Task: estimate the r²SCAN result for Mg7Pt2Au2 (Imm2).
Answer: shear modulus of elasticity 30 GPa and tensile modulus 80 GPa

Task: estimate the r2SCAN+rVV10 result for MgCa3Se4 (#123).
Answer: shear modulus of elasticity 38 GPa and tensile modulus 94 GPa

Task: estimate the r²SCAN result for rutile-type ZrO2 (P42/mnm).
Answer: shear modulus of elasticity 99 GPa and tensile modulus 257 GPa
Experiment gives ZrO2 (monoclinic, P21/c) a shear modulus of 96.3 GPa (polycrystal, 298 K). Experiment gives ZrO2 (phase not stated) a Young's modulus of 200 GPa (structural ceramic).

Task: estimate the r²SCAN result for Al4Mo2Y (#139).
Answer: shear modulus of elasticity 93 GPa and tensile modulus 229 GPa